First-principles data

Task: estimate the r²SCAN+rVV10 result for monoclinic BiScO3.
Answer: modulus of rigidity 64 GPa and E 160 GPa